Simulation summary

Rb3RhClF5 (Cm) by rev-vdW-DF2 (remark: doubtful: it includes the strain energy of another functional's geometry) -> enthalpy of mixing ΔH_mix from the P-3m1 end members Rb3RhCl6 and Rb3RhF6 4.362 meV atom⁻¹